HfZrO4 (Pc), Ti on Hf's site, polar orthorhombic phase, Hf and Zr in alternate (001) planes, charge -2, spin 1, about C1 symmetry, nucleus: Hf with 7 O at 2.06 to 2.29 Å, 3.53 Å from the atom with the most spin by DFT-HSE06 -> site spin magnetisation (Voronoi-cell integration) 0.002 electrons, atomic d spin population ρ_d (PAW sphere) 0.002 electrons
rutile tin dioxide, point defect O_i, charge 0, C2 symmetry, local vibrational mode: the only one, mainly a stretch of O-O by HSE06 at r2SCAN's lattice (remark: its lab check passed, but had no case like this) -> harmonic vibrational frequency 1017 cm-1
AlH(N(CH3)3)* decomposition to AlH* and N(CH3)3* over Rh(111) by optB88-vdW//rev-vdW-DF2 (remark: this method puts whole depositions too far uphill) -> reaction energy E_rxn, non-interacting separate adsorbates 0.32 eV
the gas-phase dissociative ionization e⁻ + CHFCl2 → CHFCl + Cl⁺ + 2 e⁻ by CCSD(T)//ωB97X-D3(BJ) -> reaction threshold energy from thermochemistry at 0 K 16.31 eV
rutile (titanium dioxide), point defect Pd_Ti by r2SCAN with HSE06 band edges (remark: a further charge may be stable; a lower state may be missing) -> lowest stable charge state q -4 e
monoclinic HfO2(-111) hydroxylated to 2.3 bridged and 2.3 terminal OH groups/nm², C atom (in C10H31N5Ta; bonded to 3 H and N; one of 10 alike) of reacted Ta(NMe2)5 (turned into C10H31N5Ta (with H from the slab, on Hf and O)), surface concentration Γ = 0.76 nm⁻² by PBEsol ΔSCF on r2SCAN+rVV10 geometries (remark: its lab check passed, but had no case like this; other products may be lower) -> C 1s binding energy (referenced to the vacuum level of the adsorbate-free surface, calibrated to one measured line) 289.95 eV
clean Pt(111) surface, O atom (in O3Ru; bonded to Ru) of the adsorbed product of the step RuO4 → RuO3* + O*, surface concentration Γ = 0.94 nm⁻² by r2SCAN on r2SCAN+rVV10 geometries (remark: the program warned about the relaxation's electronic state; the product may have lower forms) -> net Bader charge of the oxygen atom in the ground state -0.59 e, final-state partial charge on O from Bader analysis, including the charge of the core hole -0.50 e, change in adsorbate Bader electron population from the ground state to the core-hole state (overestimates electron transfer) 0.95
threefold-coordinated Si atom (C_3≡Si•) near the interface of SiO2 on polar 4H-SiC faces, 0.8 Å into the 4H-SiC from interface 1, the Si face, (0001), of 4H-SiC against SiO2, total charge 0, reaction: Si• + H2 → Si-H + H by r2SCAN+rVV10 (remark: one path at one site in one model; the released atom ends up bonded, not free; the same calculation in HSE06 missed its lab check) -> E_a (forward) 0.87 eV, reverse barrier 2.06 eV, reaction energy -1.19 eV
amorphous In-Ga-Zn oxide (In:Ga:Zn = 5:1:6), In atom (bonded to 5 O and 1 H; to 6 O without the defect; 1.89 Å from the defect) at an O vacancy holding one H (charge +1; as H on metal; the missing O was bonded to 1 In, 1 Ga and 2 Zn; nearest metals Zn at 1.9 Å, In at 2.0 Å, Ga at 2.9 Å, Zn at 3.5 Å and Zn at 3.6 Å) by HSE06 on r2SCAN geometries (remark: such values missed their lab check, which had only other elements; a learned potential made the glass; includes a lasting rearrangement of the glass) -> indium-115 quadrupolar coupling C_Q -104 MHz
hydrogen interstitial in a-In2O3, 180-atom model no. 7 by r2SCAN + transition-state theory (remark: a learned potential made the glass; the activation energy is too high, to judge by measurements) -> log10 of the defect diffusion coefficient in cm²/s for charge state +1 at 100 °C -21.4, log10 of the defect diffusion coefficient in cm²/s for charge state +1 at 200 °C -17.1, log10 of the defect diffusion coefficient in cm²/s for charge state +1 at 300 °C -14.3, log10 of the defect diffusion coefficient in cm²/s for charge state +1 at 400 °C -12.3
the aqueous cleavage of the Si-N bond of Si(NH2)F2-N(SiH3)2 (a cluster model of silicon nitride) by HF, 3 further explicit waters, etchant at 1 mol/L, associative path by ωB97M-V/SMD//B3LYP-D4 (remark: this method missed its lab check; the change with temperature is unreliable; ωB97M-V's Si-N barriers are far below those from measured etch rates) -> Gibbs free energy barrier at 80 °C (largest rise from the reactants or any preceding minimum) 48.6 kJ/mol, decadic logarithm of the Eyring–Polanyi rate per bond in s⁻¹ at 80 °C with etchant at 1 mol dm⁻³ 5.7
(Sr, Hf)-codoped w-AlN with Sr on 4.17% and Hf on 4.17% of cation sites, 0 GPa, Al44Sr2Hf2N48 quasirandom supercell, single configuration by r2SCAN+rVV10 (remark: not checked against measurements) -> lattice parameter a 3.161 Å, c-axis lattice constant 5.023 Å
homogeneous gas-phase protolytic reaction between HfF4 and HCOOH producing Hf(HCOO)F3 and HF by r2SCAN-D4//ωB97X-D3(BJ) (remark: the same calculation in ωB97M-V missed its lab check on activation energies; the saddle lies below the separated products) -> ΔH‡(298 K) relative to separated reactants on the singlet surface -22.6 kJ/mol
exchange reaction Ga(CH3)3(g) + TiCl4(g) → Ga(CH3)2Cl(g) + Ti(CH3)Cl3(g) by transition-state theory with Eckart tunneling on PBE0-D3(BJ)//ωB97X-D3(BJ) (remark: not checked against measurements; a lower saddle may exist) -> decadic logarithm of the reaction rate constant in cm³ per molecule per second at 100 °C in the high-pressure limit -16.8, decadic logarithm of the reaction rate constant in cm³ per molecule per second at 200 °C in the high-pressure limit -16.5, decadic logarithm of the reaction rate constant in cm³ per molecule per second at 300 °C in the high-pressure limit -16.3, decadic logarithm of the reaction rate constant in cm³ per molecule per second at 400 °C in the high-pressure limit -16.1
breaking of the germanium-germanium bond in GeH(GeH3)2-GeH3 (a molecular model of germanium) by liquid water, +3 explicit H2O, pure H2O, direct, no adduct by ωB97M-V/C-PCM//B3LYP-D4 (remark: this method missed its lab check; in ωB97M-V/SMD it lies below a neighboring minimum, so is no barrier from that side) -> Gibbs free energy of the second transition state (H transfer) relative to the separated reactants at 25 °C 178.9 kJ/mol, free energy of the H-transfer transition state TS3 relative to the isolated reactants at 25 °C 172.1 kJ/mol
TaO(OH)2-NHTaO(OH)2 + HF/H3O⁺ reaction (aq, Ta–N cleavage, cluster model of oxidized Ta nitride surface), 1 M pre-complexed etchant, +3 explicit H2O, new metal-ligand bond forms first by PBE0-D3(BJ)/SMD//B3LYP-D4 (remark: this method missed its lab check; the change with temperature is unreliable; the metal has fewer neighbors than in many solids, so may react far more easily than its film; the metal may hold too few waters; ωB97M-V's barriers on metals are below measured ones; forms with a further bridge, which can be much lower, were left out) -> log10 of the Eyring rate constant per bond (s⁻¹) at 80 °C and 1 M preassociated etchant 5.4
180° DW on (10-10) in wurtzite-type Al0.796B0.204N, zigzag inversion domain boundary (IDB*), single random configuration of 216 sites by LDA on r2SCAN+rVV10 geometries (remark: not checked against measurements) -> domain wall energy per unit area 255 mJ/m²
aqueous conversion of [TiO(C6H4O2)(OH)2]²⁻ (square pyramidal, singlet, ligand bound by 2 phenolic O) to [Ti(C6H4O2)(OH)4]²⁻ (octahedral, singlet, ligand bound by 2 phenolic O), balanced by liquid water; ligand, in any protonation state: catecholate by ωB97M-V/SMD//B3LYP-D4 with 12 explicit outer waters and a learned potential's vibrations (remark: not checked against measurements; unsure by about 10 kJ/mol) -> standard ΔG at 25 °C 18.0 kJ/mol
(Zn, Ta)-codoped w-GaN with Zn on 16.7% and Ta on 8.33% of cation sites, 0 GPa, Ga36Zn8Ta4N48 quasirandom supercell, single configuration by DFT-HSE06 (remark: this method missed its lab check) -> calculated band gap (counting any defect levels) 2.59 eV
bond scission of adsorbed CHCHCHO that gives CHCHCH* and O* on copper (111) by RPBE//rev-vdW-DF2 -> forward activation barrier from the adsorbed reactant 1.81 eV
gas-phase reaction CH3CH2NHCH3 → CH3NH2 + C2H4 by r2SCAN+rVV10//PBE0-D3(BJ) (remark: the same calculation in ωB97M-V missed its lab check on main-group barriers) -> single-step activation enthalpy at 298 K 264.5 kJ/mol
aqueous cleavage of the Si-O bond of Si(CH3)3-OSi(OH)3 (a cluster model of a silylated oxide or low-k film) by NH2OH (by its O), 3 more waters included explicitly, 1 mol dm⁻³ etchant, proceeds directly with no adduct by r2SCAN-D4/SMD//B3LYP-D4 (remark: this method missed its lab check; a lower path may exist) -> Gibbs free energy barrier at 25 °C (largest rise from the reactants or any preceding minimum) 116.7 kJ/mol, decadic logarithm of the Eyring–Polanyi rate per bond in s⁻¹ at 25 °C with etchant at 1 mol dm⁻³ -7.6
EtOH adsorbed on Si(100)-(2×1), with one Cl on each dimer atom, coverage 0.85 per nm², intact by RPBE-D3//r2SCAN+rVV10 (remark: not checked against measurements) -> electronic adsorption energy ΔE_ads, exothermic negative -0.21 eV
dissociative electron attachment to gas-phase TeH(NCO) producing TeH⁻ and NCO by ωB97M-V//ωB97X-D3(BJ) (remark: not checked against measurements) -> reaction threshold energy from thermochemistry at 0 K 0.39 eV
AlCl adsorbed on Ru(0001), lateral cell area: 1.02 nm² by RPBE//rev-vdW-DF2 (remark: not checked against measurements; at best metastable in rev-vdW-DF2; lies above a mixture of thinner and denser layers in rev-vdW-DF2) -> average adsorption energy per adsorbate at a coverage of 10.8 nm⁻² (negative if bound) -2.22 eV
amorphous SiO2 surface with an OH density of 4.1 nm⁻², reaction [C2H3O2]* + Ru(C6H6)(chd) → [C2H3O2]Ru(C6H6)* + chd (Ru(C6H6)(chd) = (benzene)(1,3-cyclohexadiene)ruthenium) at a full inhibitor layer of acetic acid (bound by AcOH + OH* → C2H3O2* + H2O; 3.4 per nm²), less one molecule per cell,, slab cell with a surface area of 1.45 nm² by rev-vdW-DF2//r2SCAN+rVV10 (remark: not checked against measurements; from a constrained structure, not a true saddle; one patch of a glass that a learned potential made; the constraint may raise the top; the slab has a lower form; the true top may be higher) -> transition-state energy relative to the separated reactants 2.39 eV, ΔE‡ (from the adsorbed state) 3.07 eV
zinc-blende ZnS(110), with one H2S for each top Zn, a third of them split into SH and H, surface Zn atom (bonded to 4 S; 2.0 Å below the surface's top heavy atom; one of 6 alike) by HSE06 ΔSCF on r2SCAN+rVV10 geometries (remark: its lab check passed, but had no case like this; the surface is metastable, as it has a lower form) -> zinc 2p3/2 core-electron binding energy shift (ΔCEBE) from the same level in the substrate 0.06 eV
gas-phase dissociative electron attachment e⁻ + n-C3F7I → CF3CF2CFI⁻ + F, parent molecule: heptafluoro-1-iodopropane by B2GP-PLYP-D3(BJ)//ωB97X-D3(BJ) (remark: not checked against measurements) -> reaction threshold energy from thermochemistry at 0 K 2.43 eV
O_S in free-standing puckered monolayer SnS by DFT-HSE06 (remark: the defect holds the carrier little better than the perfect sheet does; the carrier is lower when delocalised; the same atoms are lower as another defect; one charge is never the lowest in HSE06 (negative U); such values missed their lab check) -> E(-2/-1) - E_VBM 2.22 eV, E_CBM - E(-2/-1) 0.01 eV, CTL (-1/-2) w.r.t. vacuum -2.99 eV
beta-silicon nitride, point defect Mg_Si, using elemental reference phases for the atomic chemical potentials by rev-vdW-DF2 with HSE06 band edges (remark: not checked against measurements) -> E_form (E_F at midgap) 1.63 eV, thermodynamically stable charge state at E_F = E_VBM + E_g/2 -2 e
free-standing cubic (P-43m) ZrO2(111) slab with 5 cation layers, 4 H2O adsorbed on each surface per 45 Å² cell by LDA on r2SCAN+rVV10 geometries (remark: the same calculation in r2SCAN+rVV10 missed its lab check; the film left that phase as it relaxed, and what it became depends on the search; the bare film was held to its symmetry) -> average adsorption energy E_ads per H2O molecule, referenced to the clean slab (negative if favourable) -1.445 eV
gaseous W(C6H6)(CO)3⁻, doublet, anion of: (benzene)tricarbonyltungsten by ωB97X-D3(BJ) -> shortest center-to-ligand W-C distance 1.948 Å, longest centre–ligand distance r_max(W–C) 2.698 Å, smallest C–W–C valence angle 84 degrees, largest ∠C–W–C 89 degrees, smallest C-W-C6H6 angle 119 degrees, largest C-W-C6H6 angle 131 degrees